Calculated properties

* tetragonal GeO2, (1 0 0) surface, 6.6 Å slab: PBE0@PBE calculated smallest direct gap 4.987 eV [experiment: bulk GeO2 (rutile, P42/mnm): band gap = 4.68 eV]
* Ag, (111) film, about 10 Å thick, with Au for the outermost Ag: DFT-PBEsol (remark: doubtful) work function 5.15 eV
* hexagonal diamond Si, neutral interstitial hydrogen, supercell size: 36 atoms, reference: pure elements: DFT-PBE (remark: doubtful: it includes the strain energy of another functional's geometry) formation energy 1.62 eV
* monoclinic GaAlO3 (space group C2/m), (1 0 0) surface, 11.8 Å slab: DFT (LDA) electron affinity 4.26 eV
* TiAl2 (space group Cmcm), neutral aluminum vacancy defect (next to 8 Al and 4 Ti), 36-atom supercell: DFT-r2SCAN density of states within about 0.4 eV of the Fermi level 0.676 states/eV per atom
* Zn3SSe2 (space group P3m1), neutral zinc vacancy defect (next to 1 S and 3 Se), 24-atom supercell: DFT-PBEsol (remark: doubtful: the moment doesn't fit the electron count, so bands are partly filled on this k-mesh) net spin moment of the cell 0.721 μB, largest spin moment on one atom 0.078 μB
* Cu3Au-type HfRh3: DFT-PBE lattice constant a 3.940 Å, density 13.23 g/cm³, mean distance to the nearest neighbour 2.786 Å, shortest distance between two atoms 2.786 Å [experiment: a = 3.911 Å (Cu3Au type)]
* PbSiC2 (space group P3m1), germanium incorporated on the silicon sublattice (site 3 of 3), 1 in every 12 substituted: DFT-PBEsol lattice constant a 3.395 Å, lattice constant c 16.91 Å, mean distance from the doped site to its 4 nearest neighbours 2.069 Å, change in volume per atom 0.548 %
* CaMg2Bi2 (space group P-3m1), (0001) surface, 22.8 Å slab: DFT-r2SCAN (remark: doubtful: it includes the strain energy of another functional's geometry) surface energy 0.54 J/m²
* In5AlAs6 (space group P1), Zn substituting for In (site 2 of 5), 1 in 10: DFT-r2SCAN substitution energy 0.69 eV
* GeSiO4 (space group Cmmm), (1 0 0) surface, 12.3 Å slab: DFT-PBE ionization potential 8.01 eV
* TiVO4 (space group Pmn21), (100) surface, 4.4 Å film: DFT-PBE electron affinity 5.31 eV